First-principles data

Task: estimate the transition-state theory on optB88-vdW//r²SCAN+rVV10 (no better than guessing on published processes) result for the initial uptake of SiH3(NSi2H6) with no inhibitor on clean TiN(100) vs. amorphous Si₃N₄ (4.3 NH₂/nm², 4.3 NH/nm²) (P_prec = 10 Pa) (remark: r2SCAN+rVV10 missed its lab check on sticking probabilities; first steps on ideal surfaces, not a film's selectivity; one patch of a glass that a learned potential made; the slab has a lower form; this approach missed its lab check on selectivity; uptake on Si3N4 may be too low; uptake on TiN(100) may be too high).
Answer: log₁₀(r(TiN(100))/r(Si₃N₄)), T = 150 °C 8.1